DFT results

CuAl$_{2}$ intermetallic in I4/mcm, random distribution of interstitial boron, N$_{defects}$/N$_{sites}$ = 2.9/100
functional: PBEsol
remark: the interstitials may not be on their most stable site
typical nearest-neighbor distance d(B–B): 4.36 Å
typical nearest-neighbor distance from B to Cu: 2.31 Å
typical nearest-neighbor distance from B to Al: 2.08 Å
typical nearest-neighbor distance d(Cu–Cu): 2.42 Å
typical nearest-neighbor distance from Cu to Al: 2.52 Å
typical nearest-neighbor distance d(Al–Al): 2.71 Å